DFT results

[r2SCAN] CuTa2S4 (copper tantalum sulfide) (P3m1): theoretical band gap = 0.00 eV
[r2SCAN] BaPd5Si2 (barium palladium silicide) (Immm): V/N = 18.1 Å³ per atom
[r2SCAN] intermetallic NbW(010) surface (Cmmm): surface energy σ = 2.84 J/m2
[r2SCAN] CrNi27Si26 (chromium nickel silicide) (Pm-3m), (110) surface plane: workfunction = 4.75 eV